Computed values

ordered W0.5Mo0.5Se1.75Te0.25 in Pm, biaxially strained by +2% in the (001) plane by LDA => calculated energy gap 0.51 eV
IrSi2 in Fm-3m, -2.4% uniaxial strain along [001] by AM05 => electronic DOS in a window of about ±0.2 eV centered on the Fermi energy 0.338 states/eV per atom, Fermi-surface average of vF 8.128 10⁵ m/s
10H-SiC in P3m1, -1% strain applied along the [0001] axis by PBEsol => electron effective mass 0.48 mₑ; vs measured: unstrained SiC (α, wurtzite, P63mc): electron mass = 0.6 m_e
ordered Sc0.8In0.2N in R-3m, biaxially strained by -1.6% in the (0001) plane by PBE => lattice parameter a 3.179 Å, c 39.57 Å, theoretical density 5.245 g/cc, average distance from each atom to its closest neighbor 2.249 Å, smallest first-neighbour distance of indium 2.311 Å, distance from In to its farthest first-shell neighbor 2.311 Å
InGaAl5As7 in Cm, +1% uniaxial strain along [010] by vdW-DF-C09 => directional harmonic mean hole mass ⟨1/mh*⟩⁻¹ 0.178 mₑ
MgMnSnO4 in Imma by PBE+U => cell volume per atom 12.5 A^3/atom
YSc4AlN6 in C2 by SevenNet-l3i5 (machine-learned potential) (remark: without LO-TO splitting) => highest phonon wavenumber at q = 0 (without LO–TO splitting) 657 cm⁻¹
CaCoNiAs2 in I-4m2, biaxially strained by -2% in the (110) plane by PBEsol => perpendicular strain ε⊥ along the (110) normal 2.865 %